Computed values

- non-crystalline Al₂O₃ with 7.2 surface OH groups per square nanometer, reaction OH* + iPrOH → OiPr* + H2O (iPrOH = isopropanol), 1.11 nm² supercell, gas pressure 10 Pa: transition-state theory on optB88-vdW//r2SCAN+rVV10 (remark: r2SCAN+rVV10 missed its lab check on sticking probabilities; one patch of a glass that a learned potential made; the slab has a lower form) activation energy for reaction out of the adsorbed state from the Arrhenius equation at 250 °C 0.86 eV, log k (base 10, k in s⁻¹) for the surface reaction from the adsorbed state at 250 °C 3.9, log10 of the back-reaction rate constant in s⁻¹ at 250 °C 8.2, log10 of the reaction probability per impingement at T = 250 °C -2.4
- bare Cu(111), reaction Hf(OtBu)4 → C16H35HfO4* + H* (by C-H scission; Hf(OtBu)4 = tetrakis(tert-butoxo)hafnium) at a full inhibitor layer of pyridine (bound by pyridine → C5H4N* + ½ H2; 4.7 per nm²), 1.48 nm² cell, gas at 10 Pa: transition-state theory on r2SCAN+rVV10 (remark: not checked against measurements; a higher saddle may lie on the way; the inhibitors move aside, over an unknown barrier; with estimated vibrations) activation energy for reaction out of the adsorbed state from the Arrhenius equation at 250 °C 3.03 eV, log10 of the attempt frequency for reaction from the adsorbed state in s⁻¹ at 250 °C 11.6, log k (base 10, k in s⁻¹) for the surface reaction from the adsorbed state at 250 °C -17.6, log10 of the back-reaction rate constant in s⁻¹ at 250 °C 9.7, log10 of the reaction probability per impingement at T = 250 °C -31.1
- non-crystalline SiO₂ with 4.1 surface OH groups per square nanometer, reaction O-H* + Ru(EtCp)2 → O-Ru(EtCp)* + EtCpH (Ru(EtCp)2 = bis(ethylcyclopentadienyl)ruthenium) at a full inhibitor layer of CF3COOH (bound by CF3COOH + OH* → C2O2F3* + H2O; 3.4 per nm²), less one molecule per cell,, 1.45 nm² supercell, gas pressure 10 Pa: transition-state theory on r2SCAN+rVV10 (remark: not checked against measurements; an unconfirmed saddle; one patch of a glass that a learned potential made; the slab has a lower form; with estimated vibrations) activation energy for reaction out of the adsorbed state from the Arrhenius equation at 250 °C 2.52 eV, log10 of the attempt frequency for reaction from the adsorbed state in s⁻¹ at 250 °C 11.1, log k (base 10, k in s⁻¹) for the surface reaction from the adsorbed state at 250 °C -13.2, log10 of the back-reaction rate constant in s⁻¹ at 250 °C 7.2, log10 of the reaction probability per impingement at T = 250 °C -24.4
- clean Mo(110), reaction MoO2(acac)2 → C10H13MoO6* + H* (by C-H scission; MoO2(acac)2 = bis(acetylacetonato)dioxomolybdenum) at a full inhibitor layer of butanethiol (bound by BuSH → C4H9S* + ½ H2; 5.9 per nm²), less one molecule per cell,, 1.54 nm² supercell, gas pressure 10 Pa: transition-state theory on optB88-vdW//r2SCAN+rVV10 (remark: not checked against measurements; an unconfirmed saddle; with estimated vibrations) activation energy for reaction out of the adsorbed state from the Arrhenius equation at 250 °C 1.39 eV, log k (base 10, k in s⁻¹) for the surface reaction from the adsorbed state at 250 °C -3.9, log10 of the reaction probability per impingement at T = 250 °C -14.0
- bare W(110), reaction Mo(C6H6)2 → C12H11Mo* + H* (by C-H scission) at a full inhibitor layer of butanethiol (bound by BuSH → C4H9* + S* + ½ H2; 2.7 per nm²), less one molecule per cell,, 1.48 nm² cell, gas at 10 Pa: transition-state theory on optB88-vdW//r2SCAN+rVV10 (remark: not checked against measurements; a higher saddle may lie on the way; a spectator ligand has slipped on or left its metal; an unconfirmed saddle; the inhibitors move aside, over an unknown barrier; with estimated vibrations) activation energy for reaction out of the adsorbed state from the Arrhenius equation at 250 °C 0.69 eV, log k (base 10, k in s⁻¹) for the surface reaction from the adsorbed state at 250 °C 6.4
- clean Ru(0001), reaction Ru(EtCp)(dmpd) → C14H19Ru* + H* (by C-H scission; Ru(EtCp)(dmpd) = (2,4-dimethylpentadienyl)(ethylcyclopentadienyl)ruthenium), 1.01 nm² supercell, gas pressure 10 Pa: transition-state theory on rev-vdW-DF2//r2SCAN+rVV10 (remark: this method missed its lab check on sticking probabilities; a lower path may exist; crowded by its periodic images; the adsorbed molecule has a nearly broken bond) activation energy for reaction out of the adsorbed state from the Arrhenius equation at 250 °C 1.58 eV, log k (base 10, k in s⁻¹) for the surface reaction from the adsorbed state at 250 °C -0.6
- hydroxylated monoclinic ZrO₂(1̄11) with 4.5 bridging OH nm⁻², reaction [C2H3O2]* + Ru(tmm)(CO)3 → [C2H3O2]Ru(tmm)(CO)2* + CO (Ru(tmm)(CO)3 = tricarbonyl(trimethylenemethane)ruthenium) at a full inhibitor layer of acetic acid (bound by AcOH + OH* → C2H3O2* + H2O; 4.5 per nm²), 1.33 nm² supercell, gas pressure 10 Pa: transition-state theory on HSE06-D3(BJ)//r2SCAN+rVV10 (remark: not checked against measurements; with estimated vibrations) activation energy for reaction out of the adsorbed state from the Arrhenius equation at 250 °C 2.18 eV, log k (base 10, k in s⁻¹) for the surface reaction from the adsorbed state at 250 °C -7.9, log10 of the back-reaction rate constant in s⁻¹ at 250 °C 9.2, Arrhenius activation energy of the gaseous product's desorption step, 250 °C 0.37 eV, log10 k in s⁻¹ for the product desorption step at 250 °C 10.7, log10 of the reaction probability per impingement at T = 250 °C -18.8
- amorphous HfO2 with 6.7 OH per nm², reaction [C5H13O2Si]* + Hf(NEtMe)4 → NEtMe* + [C5H13O2Si]Hf(NEtMe)3* (Hf(NEtMe)4 = tetrakis(ethylmethylamido)hafnium) at a full inhibitor layer of trimethoxy(propyl)silane (bound by Si(nPr)(OMe)3 + H* → SiC5H13O2* + CH4O; 2.5 per nm²), 1.19 nm² cell, gas at 10 Pa: transition-state theory on HSE06-D3(BJ)//r2SCAN+rVV10 (remark: not checked against measurements; from a constrained structure, not a true saddle; one patch of a glass that a learned potential made; with estimated vibrations) activation energy for reaction out of the adsorbed state from the Arrhenius equation at 250 °C 2.78 eV, log k (base 10, k in s⁻¹) for the surface reaction from the adsorbed state at 250 °C -17.4, log10 of the reaction probability per impingement at T = 250 °C -31.3
- Cu2O(100) with 5.6 bridging OH per nm² (a model of copper's native oxide), reaction O-H* + HfCl4 → O-HfCl3* + HCl at a full inhibitor layer of acetic acid (bound by AcOH + OH* → C2H3O2* + H2O; 5.6 per nm²), less one molecule per cell,, 1.43 nm² cell, gas at 10 Pa: transition-state theory on rev-vdW-DF2//r2SCAN+rVV10 (remark: not checked against measurements; an unconfirmed saddle; with estimated vibrations) activation energy for reaction out of the adsorbed state from the Arrhenius equation at 250 °C 1.30 eV, log k (base 10, k in s⁻¹) for the surface reaction from the adsorbed state at 250 °C 0.6, log10 of the reaction probability per impingement at T = 250 °C -3.5
- amorphous Si₃N₄ with surface densities of 4.3 NH₂ and 4.3 NH per nm², reaction [C4H10O3Si]H* + HfCp(NMe2)3 → [C4H10O3Si]Hf(C5H5)(NMe2)2* + HNMe2 (HfCp(NMe2)3 = (cyclopentadienyl)tris(dimethylamido)hafnium) at a full inhibitor layer of butyltrihydroxysilane (bound by Si(nBu)(OH)3 + NH2* → SiC4H11O3* + NH3; 3.4 per nm²), less one molecule per cell,, 1.16 nm² supercell, gas pressure 10 Pa: transition-state theory on rev-vdW-DF2//r2SCAN+rVV10 (remark: not checked against measurements; its edge-sharing tetrahedra may be unusually reactive; one patch of a glass that a learned potential made; the reference layer relaxed to a lower form; the slab has a lower form; with estimated vibrations) activation energy for reaction out of the adsorbed state from the Arrhenius equation at 250 °C 0.09 eV, log k (base 10, k in s⁻¹) for the surface reaction from the adsorbed state at 250 °C 10.4, log10 of the back-reaction rate constant in s⁻¹ at 250 °C 9.0, log10 of the reaction probability per impingement at T = 250 °C 0.0
- clean (100) surface of TiN, reaction MoO2Br2 → MoO2Br* + Br* at a full inhibitor layer of bis(dimethylamino)dimethylsilane (bound by SiMe2(NMe2)2 → SiC4H12N* + C2H6N*; 1.1 per nm²), less one molecule per cell,, 1.78 nm² supercell, gas pressure 10 Pa: transition-state theory on r2SCAN+rVV10 (remark: not checked against measurements; its electronic state is in doubt; with estimated vibrations) activation energy for reaction out of the adsorbed state from the Arrhenius equation at 400 °C 0.78 eV, log10 of the attempt frequency for reaction from the adsorbed state in s⁻¹ at 400 °C 13.2, log k (base 10, k in s⁻¹) for the surface reaction from the adsorbed state at 400 °C 7.3, log10 of the back-reaction rate constant in s⁻¹ at 400 °C 10.9, base-10 logarithm of the per-site forward rate in s⁻¹ at 400 °C, assuming no reverse reaction 4.1
- amorphous WO3 with 4.1 OH per nm² (a model of tungsten's native oxide), reaction OH* + AcOH → OAc* + H2O (AcOH = acetic acid), 1.46 nm² cell, gas at 10 Pa: transition-state theory on rev-vdW-DF2//r2SCAN+rVV10 (remark: this method missed its lab check on sticking probabilities; from a constrained structure, not a true saddle; one patch of a glass that a learned potential made; with estimated vibrations) activation energy for reaction out of the adsorbed state from the Arrhenius equation at 250 °C 1.14 eV, log k (base 10, k in s⁻¹) for the surface reaction from the adsorbed state at 250 °C 3.1, log10 of the reaction probability per impingement at T = 250 °C -5.5
- Si(100)-(2×1), with one H on each dimer atom, reaction [C4H9O3P]H* + MoO2Cl2 → [C4H9O3P]MoO2Cl* + HCl at a full inhibitor layer of butylphosphonic acid (bound by BuPO3H2 + H* → PC4H10O3* + H2; 5.1 per nm²), 1.18 nm² cell, gas at 10 Pa: transition-state theory on HSE06-D3(BJ)//r2SCAN+rVV10 (remark: not checked against measurements; from a constrained structure, not a true saddle; the products lie above the transition state; with estimated vibrations) activation energy for reaction out of the adsorbed state from the Arrhenius equation at 400 °C 1.50 eV, log k (base 10, k in s⁻¹) for the surface reaction from the adsorbed state at 400 °C 1.1, log10 of the reaction probability per impingement at T = 400 °C -13.8
- non-crystalline Ta₂O₅ with 4.7 surface OH groups per square nanometer, reaction [C6H5N]H* + HfCl4 → [C6H5N]HfCl3* + HCl at a full inhibitor layer of aniline (bound by aniline + OH* → C6H6N* + H2O; 3.9 per nm²), 1.27 nm² supercell, gas pressure 10 Pa: transition-state theory on optB88-vdW//r2SCAN+rVV10 (remark: not checked against measurements; one patch of a glass that a learned potential made; the slab has a lower form; with estimated vibrations) activation energy for reaction out of the adsorbed state from the Arrhenius equation at 250 °C 1.96 eV, log k (base 10, k in s⁻¹) for the surface reaction from the adsorbed state at 250 °C -5.8, log10 of the back-reaction rate constant in s⁻¹ at 250 °C 10.2, log10 of the reaction probability per impingement at T = 250 °C -16.5
- clean CoSi₂(111) terminated by a Si-Co-Si trilayer, reaction Hf(NMe2)4 → C8H23HfN4* + H* (by C-H scission; Hf(NMe2)4 = tetrakis(dimethylamido)hafnium), 1.10 nm² supercell, gas pressure 10 Pa: transition-state theory on r2SCAN+rVV10 (remark: this method missed its lab check on sticking probabilities; with estimated vibrations) activation energy for reaction out of the adsorbed state from the Arrhenius equation at 250 °C 1.20 eV, log10 of the attempt frequency for reaction from the adsorbed state in s⁻¹ at 250 °C 13.2, log k (base 10, k in s⁻¹) for the surface reaction from the adsorbed state at 250 °C 1.6, log10 of the back-reaction rate constant in s⁻¹ at 250 °C 10.1, log10 of the reaction probability per impingement at T = 250 °C 0.0